Simulation summary

Within PBEsol, the (100) surface of MgNi2Si2 in I4/mmm (7.6 Å film) is found to have a surface energy σ of 1.52 J/m². Within PBEsol, As substituting for Ge (site 2 of 4) in Sc2Nb3Ge3 in Amm2 (1 in 12) is found to have a DOS near EF (about ±0.4 eV) of 0.542 states/eV per atom.